DFT results

Crystal  Symmetry  observed  Method  Result
BaCa2MnPHF4  P4/nmm  -  r2SCAN  ρ 3.89 g/cm^3; energy relative to competing phases 26 meV per atom; E_coh 4.75 eV/atom
Cs2Cm2O5  Fmmm, orthorhombic  -  r2SCAN  ρ 6.34 g/cm^3; energy relative to competing phases 126 meV per atom; E_coh 4.91 eV/atom
yttrium tantalum telluride Y2TaTe5  P-1, triclinic  -  r2SCAN+rVV10  ρ 6.31 g/cm^3; energy relative to competing phases 112 meV per atom; E_coh 4.79 eV/atom
nickel iridium tantalum telluride Ni11IrTa6Te12  Cm, monoclinic  -  r2SCAN+rVV10  ρ 9.59 g/cm^3; Fermi-level density of states 0.45 per eV per atom
indium tungsten oxide In2WO3  R-3, rhombohedral  -  r2SCAN  ρ 7.25 g/cm^3; energy relative to competing phases 116 meV per atom; E_coh 5.00 eV/atom
Ca1 I4 Na4 S1  I4/mmm, tetragonal  -  r2SCAN  ρ 3.62 g/cm^3; energy relative to competing phases 88 meV per atom; E_coh 3.03 eV/atom
yttrium gallium germanide YGa3Ge  I4/mmm, tetragonal  -  r2SCAN  ρ 6.28 g/cm^3; energy relative to competing phases 118 meV per atom; E_coh 3.66 eV/atom; Fermi-level density of states 0.34 per eV per atom
zirconium tantalum nitride ZrTaN3  Pba2, orthorhombic  -  r2SCAN  ρ 8.48 g/cm^3; energy relative to competing phases -23 meV per atom; E_coh 7.15 eV/atom
yttrium silver tantalum telluride YAgTa2Te6  P63/mcm, hexagonal  -  r2SCAN+rVV10  ρ 7.72 g/cm^3; energy relative to competing phases 285 meV per atom; E_coh 4.33 eV/atom; Fermi-level density of states 0.47 per eV per atom
Be3 P4 Sb2  I-4m2, tetragonal  -  r2SCAN+rVV10  ρ 3.85 g/cm^3; energy relative to competing phases 121 meV per atom; E_coh 3.66 eV/atom
magnesium zirconium oxide MgZr2O5  Pnma, orthorhombic  -  r2SCAN+rVV10  ρ 5.15 g/cm^3; E_coh 7.09 eV/atom
SrCuO  P4/nmm  -  r2SCAN  ρ 5.63 g/cm^3; energy relative to competing phases 323 meV per atom; E_coh 4.50 eV/atom; Fermi-level density of states 0.19 per eV per atom
calcium yttrium iron silicide CaYFe4Si4  P4/mmm, tetragonal  -  PBEsol  ρ 5.26 g/cm^3; energy relative to competing phases 24 meV per atom; Fermi-level density of states 0.91 per eV per atom
indium tungsten nitride In3WN5  P-1, triclinic  -  r2SCAN  ρ 6.50 g/cm^3; energy relative to competing phases 105 meV per atom; E_coh 4.46 eV/atom
C3 Fe6 Ge2 Lu3 Si1  Cmcm, orthorhombic  -  r2SCAN  ρ 8.81 g/cm^3; energy relative to competing phases 16 meV per atom; E_coh 5.47 eV/atom; Fermi-level density of states 0.27 per eV per atom
magnesium manganese telluride MgMn2Te3  P63/mcm, hexagonal  -  r2SCAN+rVV10  ρ 5.77 g/cm^3; energy relative to competing phases 28 meV per atom; E_coh 3.40 eV/atom
manganese iron sulfide MnFe2S4  I-42m, tetragonal  -  r2SCAN  ρ 3.33 g/cm^3; E_coh 4.14 eV/atom
strontium scandium indium antimonide Sr3ScInSb4  Pmn21, orthorhombic  -  r2SCAN  ρ 4.76 g/cm^3; energy relative to competing phases 47 meV per atom; E_coh 3.48 eV/atom
Ba-Cu-Ga compound BaCu3Ga5  I4mm, tetragonal  -  r2SCAN  ρ 7.10 g/cm^3; energy relative to competing phases 103 meV per atom; E_coh 3.33 eV/atom; Fermi-level density of states 0.28 per eV per atom
chalcopyrite ZnSiP2  I-42d  density = 3.39 g/cm³ (X-ray)  LAK  ρ 3.32 g/cm^3; energy relative to competing phases -147 meV per atom
Fe1 Mn1 N1 O5 Zr2  P31m, trigonal  -  r2SCAN+U  ρ 5.40 g/cm^3; energy relative to competing phases 68 meV per atom
Al1 Hg1 Sb3 Si1  Pm, monoclinic  -  r2SCAN+rVV10  ρ 6.17 g/cm^3; energy relative to competing phases 47 meV per atom; E_coh 2.98 eV/atom; Fermi-level density of states 0.09 per eV per atom
Ge1 Mn1 O5 Sr1  P212121, orthorhombic  -  r2SCAN+U  ρ 5.35 g/cm^3; energy relative to competing phases -5 meV per atom
nickel nitride Ni3N  P6322, hexagonal  Ni3N (hexagonal, P6322): density = 7.66 g/cm³  r2SCAN+rVV10  ρ 8.30 g/cm^3; E_coh 4.88 eV/atom; Fermi-level density of states 0.521 per eV per atom